Computed values

the reaction CH2CH* → CH2* + CH* on Si-terminated IrSi(011) (axes b < a < c)
functional: optB88-vdW//rev-vdW-DF2
remark: the same calculation in rev-vdW-DF2 missed its lab check
forward barrier Ea,fwd, referenced to the adsorbed reactant: 1.51 eV

CH2NH2* → CHNH2* + H* on W(110)
functional: rev-vdW-DF2
remark: this method missed its lab check
forward barrier Ea,fwd, referenced to the adsorbed reactant: 0.53 eV

reaction Ir(EtCp)(cod)* → Ir(cyclo[CCH2CH2CHCHCH2CH2CH])(EtCp)* + H* on Ir(211), cod: 1,5-cyclooctadiene
functional: optB88-vdW//rev-vdW-DF2
remark: the same calculation in rev-vdW-DF2 missed its lab check
forward barrier Ea,fwd, referenced to the adsorbed reactant: 0.30 eV
transition-state energy relative to the gas-phase reactant: -3.86 eV

cleavage of hydrogen from surface-bound SiHOH, with SiOH and H both staying adsorbed, on Mo5Si3(110) terminated by silicon
functional: RPBE//rev-vdW-DF2
remark: the barrier may be too low, as DFT didn't follow the whole path
forward barrier Ea,fwd, referenced to the adsorbed reactant: 0.41 eV

reaction MoCp2Cl* → MoCp2* + Cl* on Mo(110)
functional: optB88-vdW//rev-vdW-DF2
remark: the same calculation in rev-vdW-DF2 missed its lab check; the barrier may be far too high, as the path may not begin at the reactant's lowest pose
forward barrier Ea,fwd, referenced to the adsorbed reactant: 0.48 eV

the reaction CHCHCO* → CCHCO* + H* on Ru(0001)
functional: rev-vdW-DF2
remark: this method missed its lab check
forward barrier Ea,fwd, referenced to the adsorbed reactant: 0.37 eV

reaction Rh(Me-amd)* → Rh* + Me-amd* on Si-terminated MnP-type RhSi(011) (axes b < a < c), Me-amd: N,N'-dimethylacetamidinate
functional: rev-vdW-DF2
remark: this method missed its lab check
forward barrier Ea,fwd, referenced to the adsorbed reactant: 0.69 eV

cleavage of hydrogen from surface-bound SiH3Br, with SiH2Br and H both staying adsorbed, on Mo3Si(110) terminated by silicon
functional: rev-vdW-DF2
remark: this method missed its lab check; it probably has a faster way to split; the top lies below the separated reactants or products
forward barrier Ea,fwd, referenced to the adsorbed reactant: 0.16 eV
transition-state energy relative to the gas-phase reactant: -1.48 eV

the reaction Ti(N(CH3)2)2Cl* → Ti(N(CH3)2)Cl* + N(CH3)2* on Al-terminated Al3Ti(110)
functional: optB88-vdW//rev-vdW-DF2
remark: the same calculation in rev-vdW-DF2 missed its lab check
forward barrier Ea,fwd, referenced to the adsorbed reactant: 0.84 eV

cyclo[CH2CH2CH2CH2CHCH]* → cyclo[CH2CH2CH2CHCHCH]* + H* on N/Ti-terminated TiN(100)
functional: optB88-vdW//rev-vdW-DF2
remark: the same calculation in rev-vdW-DF2 missed its lab check
forward barrier Ea,fwd, referenced to the adsorbed reactant: 1.30 eV
transition-state energy relative to the gas-phase reactant: 0.50 eV

reaction Rh(acac)(CO)2* → Rh(CO)2* + acac* on Rh(111) precovered with 5.7 NH per nm², 1.57 nm² cell, acac: acetylacetonate
functional: RPBE//rev-vdW-DF2
remark: DFT didn't follow the whole path
forward barrier Ea,fwd, referenced to the adsorbed reactant: 2.39 eV
transition-state energy relative to the gas-phase reactant: 2.20 eV
TS energy shift, covered minus clean surface, gas-referenced: 1.97 eV

F transfer from adsorbed SiClF to the Si/Ti-terminated C54-TiSi2(131) surface (unit cell with a < b < c) to give SiCl* and F*
functional: rev-vdW-DF2
remark: this method missed its lab check
forward barrier Ea,fwd, referenced to the adsorbed reactant: 0.17 eV

reaction SiH2N(C(CH3)(NCH(CH3)2))(CH(CH3)2)* → SiHN(C(CH3)(NCH(CH3)2))(CH(CH3)2)* + H* on Ni/Si-terminated NiSi(010) (axes b < a < c)
functional: r²SCAN+rVV10//rev-vdW-DF2
remark: the same calculation in rev-vdW-DF2 missed its lab check
forward barrier Ea,fwd, referenced to the adsorbed reactant: 0.44 eV

the reaction AlBrCl* → AlCl* + Br* on Al-terminated Al3Ta(110)
functional: RPBE//rev-vdW-DF2
forward barrier Ea,fwd, referenced to the adsorbed reactant: 0.50 eV

the reaction SiF2I* → SiF2* + I* on Ni-terminated δ-Ni2Si(100) (axes b < a < c)
functional: RPBE//rev-vdW-DF2
remark: a bond is so stretched that an adsorbate may be little more than its pieces
forward barrier Ea,fwd, referenced to the adsorbed reactant: 0.21 eV

reaction BN(C(CH3)(NCH(CH3)2))(CH(CH3)2)* → iPr-amd* + B* on Co(0001), iPr-amd: N,N'-diisopropylacetamidinate
functional: optB88-vdW//rev-vdW-DF2
remark: the same calculation in rev-vdW-DF2 missed its lab check
forward barrier Ea,fwd, referenced to the adsorbed reactant: 1.74 eV

reaction SiHN(C(CH3)(NCH3))(CH3)* → SiN(C(CH3)(NCH3))(CH3)* + H* on Sc/Si-terminated ScSi(010) (axes c < a < b)
functional: RPBE//rev-vdW-DF2
remark: the program warned about an electronic state
forward barrier Ea,fwd, referenced to the adsorbed reactant: 0.44 eV

CH3NH* → CH3N* + H* on Hf/N-terminated HfN(100)
functional: r²SCAN+rVV10//rev-vdW-DF2
remark: the same calculation in rev-vdW-DF2 missed its lab check; the program warned about an electronic state
forward barrier Ea,fwd, referenced to the adsorbed reactant: 1.65 eV

PtSi(011) surface reaction cyclo[C(CH3)(SiCl2)CHCHCHCH]* → cyclo[C(CH3)(SiCl)CHCHCHCH]* + Cl* (silicon termination, unit cell with b < a < c)
functional: r²SCAN+rVV10//rev-vdW-DF2
remark: the same calculation in rev-vdW-DF2 missed its lab check
forward barrier Ea,fwd, referenced to the adsorbed reactant: 0.52 eV

cleavage of hydrogen from surface-bound CH3C(O)CHC(CH2)O, with CH3C(O)CHC(CH)O and H both staying adsorbed, on CoSi2(111) terminated by silicon
functional: RPBE//rev-vdW-DF2
remark: the surface itself rearranges
forward barrier Ea,fwd, referenced to the adsorbed reactant: 0.89 eV

dissociation of adsorbed Al(CH3)2Cl into adsorbed Al(CH3)Cl and CH3 on the Al-terminated RuAl(100) surface
functional: optB88-vdW//rev-vdW-DF2
remark: the same calculation in rev-vdW-DF2 missed its lab check
forward barrier Ea,fwd, referenced to the adsorbed reactant: 0.81 eV
transition-state energy relative to the gas-phase reactant: -0.98 eV

the reaction CHC* → CH* + C* on Al-terminated γ-TiAl(110)
functional: rev-vdW-DF2
remark: this method missed its lab check
forward barrier Ea,fwd, referenced to the adsorbed reactant: 0.90 eV

Me-amd loss from adsorbed Al(Me-amd)(CH3), giving Al(CH3)* + Me-amd*, on Al/Ir-terminated IrAl(110), Me-amd: N,N'-dimethylacetamidinate
functional: r²SCAN+rVV10//rev-vdW-DF2
remark: the same calculation in rev-vdW-DF2 missed its lab check; the saddle has no imaginary mode on a rigid slab
forward barrier Ea,fwd, referenced to the adsorbed reactant: 0.10 eV

CHNH* → CNH* + H* on Al/Rh-terminated RhAl(110)
functional: RPBE//rev-vdW-DF2
forward barrier Ea,fwd, referenced to the adsorbed reactant: 1.14 eV

CH3CHCH2* → CH2CHCH2* + H* on Al/Ni-terminated NiAl(110)
functional: r²SCAN+rVV10//rev-vdW-DF2
remark: the same calculation in rev-vdW-DF2 missed its lab check
forward barrier Ea,fwd, referenced to the adsorbed reactant: 1.09 eV
transition-state energy relative to the gas-phase reactant: 0.54 eV

C–O bond scission of adsorbed CO to C* and O* on Ni(111)
functional: rev-vdW-DF2
remark: this method missed its lab check
forward barrier Ea,fwd, referenced to the adsorbed reactant: 2.83 eV
transition-state energy relative to the gas-phase reactant: 0.82 eV

splitting of surface-bound Ta(CH3O)(NH) into surface-bound Ta(NH) and CH3O on the nitrogen-terminated (10-11) face of the epsilon phase of TaN
functional: RPBE//rev-vdW-DF2
forward barrier Ea,fwd, referenced to the adsorbed reactant: 1.28 eV

elementary step CH2C* + * → CHC* + H* on tetragonal MoSi2(112) with Si termination
functional: optB88-vdW//rev-vdW-DF2
remark: the same calculation in rev-vdW-DF2 missed its lab check; the surface itself rearranges
forward barrier Ea,fwd, referenced to the adsorbed reactant: 1.52 eV